Simulation summary

According to DFT-HSE06, Sc2FeAlC (P4/mmm) (at 3 GPa) has a D(E) averaged from about 0.2 eV below to about 0.2 eV above E_F of 0.325 states/eV per atom. At the DFT-r2SCAN level, Mn2Fe9Co (P-6m2, no. 187) (remark: doubtful) shows a calculated bandgap of 0.0 eV. When unstrained LaCuO3 (trigonal, R-3c) is measured, a = 5.499, c = 13.217 Å. According to DFT-r2SCAN, rhombohedral LaCuO3 ((0001)-plane biaxial strain: +1%) has a lattice parameter a of 5.548 Å, a cell length c of 13.06 Å, a mass density of 7.166 g/cm³, a mean nearest-neighbour (NN) spacing of 2.062 Å, a minimum first-shell distance around La of 2.474 Å and a largest La–ligand distance in the first coordination shell of 2.719 Å. At the DFT (LDA) level, K3AlF6 (R-3, no. 148) shows a structural energy difference relative to the Fm-3m form of -21.52 meV/atom. According to DFT-PBEsol, Gd2MoO2 (I4/mmm, no. 139) has a net spin moment of 3.6 μB/atom. According to DFT-PBEsol, SrSnSe2 (Pmc21, no. 26) has a K_0 of 38 GPa. According to DFT-PBEsol, antiperovskite Ca3SnO ((110)-plane biaxial strain: +0.75%) has an energy difference ΔE with respect to the unstrained lattice of 0.901 meV/atom and an average in-plane normal stress (+ tensile, − compressive) of 1.031 GPa. At the DFT-PBEsol level, InAl5N5Sb (Cm, no. 8) shows a volume of 14 Å³ per atom. According to Hartree-Fock, CN2OSe2 (P212121, no. 19) has a median optical transition energy E_med of 14.48 eV. According to DFT (LDA), BaSrIn2P2 (P-3m1) has a heat of formation of -0.7 eV per atom. According to DFT (LDA), Hf2V3Fe (R-3m, no. 166) has a D(E) averaged from about 0.2 eV below to about 0.2 eV above E_F of 0.940 states/eV per atom. According to DFT-HSE06, CoRu5Sn6 (C2/m, no. 12) ((001)-plane biaxial strain: -1.2%) (remark: doubtful: the reference from which the result counts may be unsound) has an energy difference ΔE with respect to the unstrained lattice of -18.72 meV/atom. At the DFT-PBEsol level, Co5PdNi2 (R3m, no. 160) (at 5 GPa) shows a volume of 11 Å³ per atom. At the DFT-PBEsol level, BaMgAg2As2O8 (P-3, no. 147) shows a volume of 13 Å³ per atom. At the rVV10 level, C12H12Br4CuN2 (P-1, no. 2) (remark: doubtful: a missing or small moment may come from starting with too little spin, or none) shows a D(E) averaged from about 0.4 eV below to about 0.4 eV above E_F of 0.086 states/eV per atom. Experiment gives unstrained Fe3O4 (inverse spinel, Fd-3m) a saturation moment per atom of 0.57 μB (0 K, rounded value). According to DFT-HSE06, inverse spinel Fe3O4 (uniaxial [110] strain of +1%) has a net spin moment of 0.6 μB/atom. According to rSCAN, CdGeTeO6 (P-31m, no. 162) (remark: doubtful: it includes the strain energy of another functional's geometry) has a total energy with respect to the P312-ordered phase of 232.7 meV/atom. At the DFT-HSE06 level, MnPt2Al (Cmmm) (remark: not the ground state) shows a heat of formation of -1.0 eV per atom. Experimentally, Mo (phase not stated) has a band gap of 0 eV (a metal, no gap). According to HSEsol, Mo (I4/mmm, no. 139) has a calculated bandgap of 0.0 eV. According to optB88-vdW, C10H8Cl2CuI2N2 (P-1) has a m_h* (harmonic average over directions) of 2.124 m0 and a maximum spin magnetic moment on a single atom of 0.475 μ_B. According to DFT-PBEsol, Al2NbB4 (Immm) has a heat of formation of -0.3 eV per atom. According to r²SCAN+D3(BJ), C10H6N2O4 (P-1, no. 2) (at 4.5 GPa) (remark: doubtful) has a minimum first-shell distance around N of 1.221 Å and a largest N–ligand distance in the first coordination shell of 1.230 Å. At the DFT-r2SCAN level, Mn2Co21B6 (Fm-3m, no. 225) ((001)-plane biaxial strain: +1.5%) shows a net spin moment of 1.3 μB/atom. According to DFT-PBEsol, ordered SrZr0.5Ti0.5O3 (P4/mmm, no. 123) (in the unit cell of Ca2ZrTiO6) (remark: doubtful) has a m_h* (harmonic average over directions) of 1.240 m0. At the LDA+U level, CsInVCl6 (P312, no. 149) (↑↓↑↓ spin order) shows a net spin moment of 0.0 μB/atom. At the DFT-r2SCAN level, tetragonal W5Si3 (+1.6% (110) biaxial strain, out-of-plane dimension fixed) shows a mean nearest-neighbour (NN) spacing of 2.540 Å, a minimum first-shell distance around W of 2.506 Å and a largest W–ligand distance in the first coordination shell of 3.264 Å. According to PBEsol+DMFT, Mn2CoMg (F-43m, no. 216) has a maximum dynamically screened moment of a d shell in the paramagnetic state of 2.897 μ_B and a largest instantaneous d-shell magnetic moment of 3.225 μ_B. At the LAK level, Hg2CdTe3 (P-3m1, no. 164) shows a D(E) averaged from about 0.2 eV below to about 0.2 eV above E_F of 0.623 states/eV per atom. At the MACE-MPA-0 (machine-learned potential) level, BaAuAl (Pnma, no. 62) shows a K_0 of 29 GPa. According to DFT-r2SCAN, Au6In2Sn (C2/m, no. 12) has a calculated bandgap of 0.0 eV. According to r²SCAN+SOC, YSiGe (P-6m2, no. 187) (P-6m2 configuration, 100% heteroatomic pairs) has a volume of 20 Å³ per atom. According to r²SCAN+SOC, LaY3Ag2 (P4/mmm, no. 123) (uniaxial [110] strain of +3.6%) has a volume of 28 Å³ per atom.